| formula | space group | system | theory | remark | result |
|---|---|---|---|---|---|
| gas-phase abstraction Rh(EtCp)(CO)2 + Cl → Rh(cyclo[C(CH2CH2)CHCHCHCH])(CO)2 + HCl | - | - | ωB97M-V//ωB97X-D3(BJ) | this method missed its lab check on transition metals' reaction enthalpies | Δ_rH(298 K) -8.0 kJ mol⁻¹; Δ_rG(100 °C, 1 bar) -19.9 kJ mol⁻¹; Δ_rG(200 °C, 1 bar) -23.5 kJ mol⁻¹; Δ_rG(300 °C, 1 bar) -27.2 kJ mol⁻¹; Δ_rG(400 °C, 1 bar) -31.0 kJ mol⁻¹ |
| isolated Al atom adsorbed on the basal plane of single-layer 1T-HfSe2 | - | - | transition-state theory on HSE06//r2SCAN+rVV10 with r2SCAN+rVV10's prefactor | the same calculation in r2SCAN+rVV10 missed its lab check on barriers; the program warned about an electronic state; may depend on the cell and k-mesh | rate constant k_hop(25 °C) per path, easiest direction 5.2e+09 s⁻¹; rate constant k_hop(100 °C) per path, easiest direction 1.9e+10 s⁻¹; rate constant k_hop(250 °C) per path, easiest direction 8.2e+10 s⁻¹ |
| hafnium oxide | Pca2_1 | polar orthorhombic, shortest axis b and longest a, shear system (001)[010], other five stress components relaxed | r2SCAN meta-GGA | - | strain energy at 1.4% shear strain 0.7 meV atom⁻¹; strain energy at 3.5% shear strain 4.2 meV atom⁻¹; strain energy at 7% shear strain 16.6 meV atom⁻¹; strain energy at 8.8% shear strain 25.7 meV atom⁻¹; strain energy at 10.5% shear strain 36.3 meV atom⁻¹; strain energy at 10.9% shear strain 39.1 meV atom⁻¹ |
| bare InP(110) | - | O atom (bonded to O, and to P of the surface) of intact adsorbed O2, coverage 0.68 per nm² | r2SCAN on r2SCAN+rVV10 geometries | a bond of the surface opens | Bader atomic charge q(O) in the electronic ground state -0.83 e |
| monoclinic zirconia | P2_1/c | Ag_Zr, total spin moment of 1 μB in the -2 charge state and 0 μB in the -3 charge state | HISS | such values missed their lab check | vertical emission energy for recombination of a conduction band electron with the defect in charge state -2 1.41 eV; vertical photoionization energy for electron emission from charge state -3 4.04 eV |
| low-cristobalite SiO2(101) surface with 4.9 F per 100 Å² | - | etch step (*O)2SiF2 + Cl2(g) → (*O)SiClF2 + *OCl (Cl2 breaking the Si-O back bond; once the site has reacted with 1 HF), 1.63 nm² supercell | HSE06-D3(BJ)//r2SCAN+rVV10 | not checked against measurements | adsorption energy of the pre-reaction complex (negative if exothermic) -0.27 eV; energy of reaction (infinitely separated reactants to product) 1.11 eV; net energy change from non-interacting reactants to product at the preferred site among those tested 1.06 eV |
| a-InZnO (In:Zn = 1:5) | - | Zn atom (with a share of the trapped electrons; neighbours O at 1.97, 1.99 and 2.07 Å; nearest metal Zn at 2.51 Å; 1.59 Å from the defect) at an O vacancy (charge 0; the missing O was bonded to 4 Zn; nearest metals Zn at 1.6 Å, Zn at 1.8 Å, Zn at 1.8 Å, Zn at 2.2 Å and Zn at 2.7 Å) | r2SCAN ΔSCF | not checked against measurements; a learned potential made the glass; it may ionize in a larger cell | Zn 2p XPS binding energy shift vs. the mean over Zn atoms in the defect-free film 0.09 eV |
| boundary diffusion of Mg in fcc Ir along the Σ11 (113)[1-10] symmetric tilt boundary | - | - | r2SCAN meta-GGA | this method missed its lab check | ΔE_sub of Mg relative to the most stable Mg state there 0.00 eV; energy of the Mg–vacancy complex on Ir sites above the most stable Mg configuration there 0.93 eV |